Computed values

Si9O17 in Immm was studied in HSE, where its theoretical smallest direct band-gap energy E_g,dir equals 6.89 eV.
HfSiTe in P4/nmm (scheme: MBD-FI, parts: layers) was studied in HSE06 without dispersion (on r²SCAN+D4's structures), where its E_exf (HSE06, no dispersion) equals 2.4 meV/Å².
CsBC7 in P63/mmc was studied in GGA-PBEsol, where its volume per atom equals 14.5 Å³ per atom.
K₂TiO₂(O₂) in C222₁ was studied in HSE, where its ΔE_f equals -2.09 eV per atom.
Ta₄VC₅ in I4/m was studied in revTPSS, where its net spin moment equals 0.00 Bohr magnetons per atom.
Within r²SCAN, MnGa15As15Se in Cm is found to have a crystallographic density D_x of 5.13 g/cm^3, an energy relative to the most stable decomposition products of 163 meV per atom, a cohesive energy per atom of 3.18 eV per atom and a DOS(E_F) of 0.09 per eV per atom.
Within r²SCAN, Ca₂Mg in Fddd is found to have a net spin moment of 0.00 Bohr magnetons per atom.
Within HSE, CuSc₅O₈ in C2 is found to have a volume per atom of 11.7 Å³ per atom.
chalcopyrite ZnSiN₂ was studied in HSE, where its theoretical band-gap energy equals 4.58 eV.
Within r²SCAN+rVV10, CaPbMgWO6 in Pc is found to have a rigidity modulus of 74 GPa and a tensile modulus of 190 GPa.
Within r²SCAN+rVV10, KSr₂YPtZn₃ in P-6m2 is found to have a ΔE_f of -0.44 eV per atom.
Within r²SCAN+rVV10, the (201) surface of As23Se2S24Br23 in P1 is found to have an E_surf of 0.14 J m⁻².